DFT results

With r²SCAN, we obtain for MgZr₃Zn₂ (No. 123) an average volume of magnesium atoms by Bader partitioning of 7.0 Å3, an average volume of zirconium atoms by Bader partitioning of 21.6 Å3 and an average volume of zinc atoms by Bader partitioning of 21.1 Å3. Calculations on LaCoN₃ (No. 2) with r²SCAN yield an average volume of lanthanum atoms by Bader partitioning of 19.6 Å3, an average volume of cobalt atoms by Bader partitioning of 11.8 Å3 and an average volume of nitrogen atoms by Bader partitioning of 12.2 Å3. With r²SCAN, we obtain for YPdZn (C2/m) an average volume of yttrium atoms by Bader partitioning of 16.0 Å3, an average volume of palladium atoms by Bader partitioning of 24.3 Å3 and an average volume of zinc atoms by Bader partitioning of 18.2 Å3. With r²SCAN, we obtain for La₅Pt₂Ge₅ (No. 12) an average volume of lanthanum atoms by Bader partitioning of 23.1 Å3, an average volume of platinum atoms by Bader partitioning of 25.6 Å3 and an average volume of germanium atoms by Bader partitioning of 27.7 Å3. With r²SCAN, we obtain for Mg14TiCu (P-6m2) an average volume of magnesium atoms by Bader partitioning of 16.3 Å3, an average volume of titanium atoms by Bader partitioning of 67.6 Å3 and an average volume of copper atoms by Bader partitioning of 40.1 Å3. With r²SCAN+rVV10, we obtain for C₃₂H₂₈N₂S₄ (No. 2) an average volume of carbon atoms by Bader partitioning of 10.5 Å3, an average volume of hydrogen atoms by Bader partitioning of 6.3 Å3, an average volume of nitrogen atoms by Bader partitioning of 13.9 Å3 and an average volume of sulfur atoms by Bader partitioning of 25.4 Å3. Calculations on KTl2CuCl5 (I4cm) with r²SCAN+U+rVV10 yield an average volume of potassium atoms by Bader partitioning of 22.0 Å3, an average volume of thallium atoms by Bader partitioning of 27.3 Å3, an average volume of copper atoms by Bader partitioning of 12.8 Å3 and an average volume of chlorine atoms by Bader partitioning of 29.8 Å3. With r²SCAN+U, we obtain for KFe(HPO₃)₂ (No. 186) an average volume of potassium atoms by Bader partitioning of 20.1 Å3, an average volume of iron atoms by Bader partitioning of 7.4 Å3, an average volume of hydrogen atoms by Bader partitioning of 8.4 Å3, an average volume of phosphorus atoms by Bader partitioning of 3.6 Å3 and an average volume of oxygen atoms by Bader partitioning of 15.8 Å3. With r²SCAN, we obtain for zinkosite (zinc sulfate) an average volume of zinc atoms by Bader partitioning of 9.1 Å3, an average volume of sulfur atoms by Bader partitioning of 3.4 Å3 and an average volume of oxygen atoms by Bader partitioning of 14.0 Å3. With r²SCAN+rVV10, we obtain for NpP₂S₆ (No. 84) an average volume of neptunium atoms by Bader partitioning of 18.7 Å3, an average volume of phosphorus atoms by Bader partitioning of 10.6 Å3 and an average volume of sulfur atoms by Bader partitioning of 30.1 Å3. Calculations on CaTiSiO5 (C2/c) with r²SCAN yield an average volume of calcium atoms by Bader partitioning of 11.9 Å3, an average volume of titanium atoms by Bader partitioning of 6.7 Å3, an average volume of silicon atoms by Bader partitioning of 2.8 Å3 and an average volume of oxygen atoms by Bader partitioning of 14.1 Å3. With r²SCAN, we obtain for CrPd6Sb (P4/mmm) an average volume of chromium atoms by Bader partitioning of 11.1 Å3, an average volume of palladium atoms by Bader partitioning of 16.0 Å3 and an average volume of antimony atoms by Bader partitioning of 16.7 Å3. With r²SCAN+U, we obtain for BaLa₂NiO₅ (No. 71) an average volume of barium atoms by Bader partitioning of 24.6 Å3, an average volume of lanthanum atoms by Bader partitioning of 18.2 Å3, an average volume of nickel atoms by Bader partitioning of 9.0 Å3 and an average volume of oxygen atoms by Bader partitioning of 13.8 Å3. With r²SCAN+U, we obtain for PbZnMnF6 (P-31c) an average volume of lead atoms by Bader partitioning of 22.5 Å3, an average volume of zinc atoms by Bader partitioning of 8.6 Å3, an average volume of manganese atoms by Bader partitioning of 10.0 Å3 and an average volume of fluorine atoms by Bader partitioning of 15.5 Å3. Calculations on LaCuIn₂ (No. 139) with r²SCAN yield an average volume of lanthanum atoms by Bader partitioning of 22.5 Å3, an average volume of copper atoms by Bader partitioning of 18.1 Å3 and an average volume of indium atoms by Bader partitioning of 27.3 Å3. With r²SCAN, we obtain for Cr₂MnPd₉ (No. 123) an average volume of chromium atoms by Bader partitioning of 10.7 Å3, an average volume of manganese atoms by Bader partitioning of 10.8 Å3 and an average volume of palladium atoms by Bader partitioning of 16.1 Å3. With r²SCAN, we obtain for MgCoB₄ (No. 55) an average volume of magnesium atoms by Bader partitioning of 4.9 Å3, an average volume of cobalt atoms by Bader partitioning of 9.5 Å3 and an average volume of boron atoms by Bader partitioning of 9.0 Å3. Calculations on LaAu₁₀Bi (No. 47) with r²SCAN yield an average volume of lanthanum atoms by Bader partitioning of 22.1 Å3, an average volume of gold atoms by Bader partitioning of 20.2 Å3 and an average volume of bismuth atoms by Bader partitioning of 27.6 Å3. With r²SCAN, we obtain for Pt2GaBi (P21/m) an average volume of platinum atoms by Bader partitioning of 21.2 Å3, an average volume of gallium atoms by Bader partitioning of 12.5 Å3 and an average volume of bismuth atoms by Bader partitioning of 23.0 Å3. With r²SCAN+rVV10, we obtain for NbTeSe (No. 156) an average volume of niobium atoms by Bader partitioning of 14.5 Å3, an average volume of tellurium atoms by Bader partitioning of 31.5 Å3 and an average volume of selenium atoms by Bader partitioning of 27.4 Å3. With r²SCAN, we obtain for TaNb₂Ge (No. 82) an average volume of tantalum atoms by Bader partitioning of 17.9 Å3, an average volume of niobium atoms by Bader partitioning of 16.5 Å3 and an average volume of germanium atoms by Bader partitioning of 18.9 Å3. With r²SCAN+rVV10, we obtain for HgCd2Se3 (Cc) an average volume of mercury atoms by Bader partitioning of 27.2 Å3, an average volume of cadmium atoms by Bader partitioning of 22.2 Å3 and an average volume of selenium atoms by Bader partitioning of 33.3 Å3. Calculations on Ac₆CrSi₂S₁₄ (No. 1) with r²SCAN+rVV10 yield an average volume of chromium atoms by Bader partitioning of 12.2 Å3, an average volume of actinium atoms by Bader partitioning of 24.0 Å3, an average volume of silicon atoms by Bader partitioning of 5.5 Å3 and an average volume of sulfur atoms by Bader partitioning of 29.1 Å3. With r²SCAN, we obtain for BaRhIn₄ (No. 51) an average volume of barium atoms by Bader partitioning of 28.2 Å3, an average volume of rhodium atoms by Bader partitioning of 22.4 Å3 and an average volume of indium atoms by Bader partitioning of 25.8 Å3.